With r2SCAN+rVV10, we obtain for SiS₂(110) on top of SrTiO₃(100), coincidence cell 2 a work of separation of 0.328 J/m2, a d_min (film–substrate) of 2.83 angstrom and an interface dipole potential of -1.02 eV. Calculations on Pd₇Se₂(100) on La₂O₂S(0001) with r2SCAN+rVV10 with HSE06 band edges (remark: this method failed a lab check: a barrier's change between two metals on one substrate) yield a ΦBn of 2.18 eV and a ΦBp of 1.90 eV. Calculations on P63/mmc Ti3SiC2(0001) on Im-3m W(100), fit 3 with r2SCAN+rVV10 yield a work of separation of 6.24 J/m2, a d_min (film–substrate) of 2.37 angstrom and a contact potential difference (CPD) of 0.748 eV. Calculations on LiCl(110) with an Al(111) overlayer with r2SCAN+rVV10 with HSE06 band edges yield a ΦBn of 3.72 eV. Calculations on a-Al₀.₆B₀.₄O₀.₉₁N₀.₃₉ in contact with GaN with dielectric-dependent PBE0 (remark: a learned potential made the glass) yield a calculated insulator bandgap Eg of 6.43 eV. Calculations on Im-3m Ra(110) on Pnma PdGe(111) with r2SCAN+rVV10 yield a work of separation of 1.85 J/m2, a d_min (film–substrate) of 2.86 angstrom and a contact potential difference (CPD) of -2.21 eV. Calculations on Ti₆ZnIn (Pm-3) with r²SCAN yield a max. atomic moment of 0.50 Bohr magnetons, a Js of 0.00 T, an abs((N_↑ − N_↓)/(N_↑ + N_↓)) at EF of 0.00 % and an energy gain of the FM state over the most stable alternative spin configuration of -9 meV per magnetic atom. Calculations on a stack of two CuC₂NH₂Br monolayers with r2SCAN+rVV10 (remark: this method failed a lab check: normal stiffness) yield an interfacial normal stiffness of 47.4 GPa/nm. With r2SCAN+rVV10, we obtain for a GaS/CdI₂ van der Waals heterostructure an E_bind of 10.7 meV/Å^2, an interlayer separation of 3.65 angstrom and an interface dipole energy of 0.0195 eV. Calculations on a LaOBr/MoS₂ van der Waals heterostructure with r2SCAN+rVV10 yield an E_bind of 13.0 meV/Å^2, an interlayer separation of 3.42 angstrom and an interface dipole energy of -0.0904 eV. Calculations on Dion–Jacobson RbLaNb₂O₇ (P4/mmm) with r²SCAN yield a net spin moment of 0.0 Bohr magnetons per atom. With r2SCAN+rVV10 with HSE06 band edges, we obtain for Ag₃PS₄(110) on a MgGeN₂(100) substrate a valence band offset of Ag₃PS₄ with respect to MgGeN₂ of 0.987 eV and a conduction band offset of Ag₃PS₄ with respect to MgGeN₂ of -0.883 eV. Calculations on SrBiO₃(011) on top of Cu₂O(111), coincidence cell 2 with r2SCAN+rVV10 yield a work of separation of 1.34 J/m2, a d_min (film–substrate) of 1.84 angstrom and an interface dipole potential of -1.57 eV. Calculations on monolayer PtSe2 on Rh(111) with r2SCAN+rVV10 yield a work per unit area to rigidly separate the interface of 1.90 J/m2, an interface distance d of 2.21 angstrom, a work function Φ of the contact of 5.22 eV and a vacuum level with the sheet relative to that without it of -0.115 eV. With r2SCAN+rVV10 with HSE06 band edges, we obtain for Pna21 MgGeN2(010) on Fm-3m Rb2S(110) a valence band offset of MgGeN₂ with respect to Rb₂S of -0.753 eV and a conduction band offset of MgGeN₂ with respect to Rb₂S of 0.453 eV. Calculations on SrF₂(111) on a NaYS₂(0001) substrate with r2SCAN+rVV10 with HSE06 band edges yield a valence band offset of SrF₂ with respect to NaYS₂ of -4.89 eV and a conduction band offset of SrF₂ with respect to NaYS₂ of 1.00 eV. Calculations on R-3m Sb2Te3(0001) on P212121 BaSiO3(001) with r2SCAN+rVV10 with HSE06 band edges yield a valence band offset of Sb₂Te₃ with respect to BaSiO₃ of 1.91 eV and a conduction band offset of Sb₂Te₃ with respect to BaSiO₃ of -4.34 eV. With r2SCAN+rVV10 with HSE06 band edges, we obtain for BaI₂(001) on a WSe₂(0001) substrate a valence band offset of BaI₂ with respect to WSe₂ of -0.504 eV and a conduction band offset of BaI₂ with respect to WSe₂ of 1.98 eV. Calculations on AgScSe₂(0001) on top of TeO₂(110), coincidence cell 2 with r2SCAN+rVV10 yield a work of separation of 0.891 J/m2, a d_min (film–substrate) of 2.24 angstrom and an interface dipole potential of 0.588 eV. Calculations on Ti₂AlN(0001) on top of PtIn₂(111) with r2SCAN+rVV10 yield a work of separation of 3.19 J/m2, a d_min (film–substrate) of 2.71 angstrom and a contact potential difference (CPD) of 0.589 eV. With r2SCAN+rVV10 with HSE06 band edges, we obtain for Pnma CaTiO3(010) on P63mc GaN(11-20) a valence band offset of CaTiO₃ with respect to GaN of -1.23 eV and a conduction band offset of CaTiO₃ with respect to GaN of -0.508 eV. Calculations on FeAl₆(001) on top of LiH(100) with r2SCAN+rVV10 (remark: this method failed a lab check: work of separation) yield a work of separation of 0.550 J/m2. Calculations on SrNi5P2 (Immm) with r²SCAN yield a shear modulus G of 62 GPa and an E of 160 GPa. With r2SCAN+rVV10 with HSE06 band edges, we obtain for PbS(110) on a GdGaO₃(100) substrate (remark: 4f levels left out) a valence band offset of PbS with respect to GdGaO₃ of 3.12 eV and a conduction band offset of PbS with respect to GdGaO₃ of -2.26 eV.